At the HSE06 hybrid DFT level, monoclinic VSnS4 (#12) shows a highest spin moment of any atom of 1.185 μB.
According to LAK, rhombohedral NaCrSe2 (#166) has a highest spin moment of any atom of 3.127 μB. Experimentally, NaCrSe2 (R-3m) has an ordered moment of 2.3 μB (for Cr, neutron diffraction).